Calculations on rhombohedral AlGa2Tl2As5 (R3m, rhombohedral) with PET-OMAD-S (machine-learned potential) yield an E_f of -0.11 eV/atom.
With PET-OMat-S (machine-learned potential), we obtain for orthorhombic In3AlAg4Sc4 (Imm2, orthorhombic) an E_f of -0.35 eV/atom.